DFT results

## α-cristobalite SiO2(101) slab terminated by 4.9 single Si–OH groups per nm² of surface, etch step (*CH2)(*O)2SiF + HF(g) + H2O(g) → (*CH2)(*O)SiF2 + *OH + H2O(g) (HF breaking the Si-O back bond, with H2O as the proton's relay; CH2 in place of one of the site's O neighbours), periodic slab with a lateral area of 1.63 nm²
rev-vdW-DF2//r²SCAN+rVV10 results
remark: not checked against measurements
co-adsorption energy of both molecules before reaction (negative if bound): -1.21 eV
reaction energy (from the separated reactants to the separated products): 0.27 eV
reaction energy (from the separated reactants to the separated products, at the best site found): -0.33 eV
reaction energy (from the separated reactants to the adsorbed products, before desorption): -0.23 eV

## a-Si3N4 (NH2 areal density = 4.3 nm⁻², NH areal density = 4.3 nm⁻²), etch step (*N)2SiF2 + HF(g) + NH3(g) → (*N)SiF3 + *NH + NH3(g) (HF breaking the Si-N back bond, with NH3 as the proton's relay; once the site has reacted with 1 HF), reacting Si: initial d(Si-F) = 1.59, 1.61 Å, d(Si-N) = 1.73, 1.75 Å, 1.75 Å bond broken, 1.16 nm² supercell
RPBE//r²SCAN+rVV10 results
remark: not checked against measurements; one patch of a glass that a learned potential made; one site of one small amorphous model; the surface is metastable, as it has a lower form
co-adsorption energy of both molecules before reaction (negative if bound): -0.63 eV

## 4H-SiC(0001), with one OH on each top Si atom, etch step (*C)3Si(OH) + HF(g) + H2O(g) → (*C)2SiF(OH) + *CH + H2O(g) (HF breaking the Si-C back bond, with H2O as the proton's relay), 0.98 nm² cell
HSE06-D3(BJ)//r²SCAN+rVV10 results
remark: not checked against measurements; on the hexagonally stacked one of this polytype's two terraces
co-adsorption energy of both molecules before reaction (negative if bound): -0.95 eV
reaction energy (from the separated reactants to the separated products): 1.76 eV
reaction energy (from the separated reactants to the separated products, at the best site found): 1.55 eV
reaction energy (from the separated reactants to the adsorbed products, before desorption): 1.35 eV

## GaN(0001), with three Cl for every four top Ga atoms, etch step *GaCl2 + *N + HF(g) + HF(g) → *GaCl2-F + *N-H + HF(g) (HF splitting its H-F bond over GaCl2 and N, with a second HF as the proton's relay), lateral cell area of 1.05 nm²
HSE06-D3(BJ)//r²SCAN+rVV10 results
remark: not checked against measurements; the polar slab has an unscreened field
co-adsorption energy of both molecules before reaction (negative if bound): -0.89 eV

## Ge(100)-(2×1), with one H on each dimer atom, etch step (*Ge)2(*GeH)GeF + HF(g) + H2O(g) → (*Ge)2GeF2 + *GeH2 + H2O(g) (HF breaking the Ge-Ge dimer bond, with H2O as the proton's relay), 1.28 nm² cell
rev-vdW-DF2//r²SCAN+rVV10 results
remark: not checked against measurements
co-adsorption energy of both molecules before reaction (negative if bound): -0.90 eV
reaction energy (from the separated reactants to the separated products): -0.54 eV
reaction energy (from the separated reactants to the adsorbed products, before desorption): -0.85 eV
desorption energy of the gaseous product: 0.31 eV

## Si(111) with a full layer of H, one on each top Si atom, etch step (*Si)3SiF + HF(g) + H2O(g) → (*Si)2SiF2 + *SiH + H2O(g) (HF breaking the Si-Si back bond, with H2O as the proton's relay), lateral cell area of 1.15 nm²
RPBE//r²SCAN+rVV10 results
remark: not checked against measurements
co-adsorption energy of both molecules before reaction (negative if bound): -0.35 eV

## chlorinated α-Al2O3(0001), with 5.1 terminal Cl and 5.1 bridging OH per nm², etch step *AlCl + *O + HF(g) + H2O(g) → *AlCl-F + *O-H + H2O(g) (HF splitting its H-F bond over AlCl and O, with H2O as the proton's relay), 1.37 nm² cell
HSE06-D3(BJ)//r²SCAN+rVV10 results
remark: not checked against measurements
co-adsorption energy of both molecules before reaction (negative if bound): -1.20 eV
reaction energy (from the separated reactants to the separated products): -0.44 eV
reaction energy (from the separated reactants to the adsorbed products, before desorption): -1.45 eV
desorption energy of the gaseous product: 1.01 eV

## NH2- and H-covered AlN(10-10), each outermost Al bearing one NH2 and each outermost N one H, reaction N-AlMe2* + NH3 + NH3 → N-AlMe(NH2)* + CH4 + NH3 (co-reactant's ligand exchange; following N-H* + AlMe3 → N-AlMe2* + CH4; the grafted Al is bonded to one N and one NH2 of the surface), 0.93 nm² slab cell
ωB97M-V//r²SCAN+rVV10 results
remark: not checked against measurements
co-adsorption energy of both molecules before reaction (negative if bound): -0.77 eV
reaction energy (from the separated reactants to the separated products): -0.52 eV
reaction energy (from the separated reactants to the separated products, at the best site found): -1.10 eV
reaction energy (from the separated reactants to the adsorbed products, before desorption): -1.24 eV
desorption energy of both gaseous products: 0.72 eV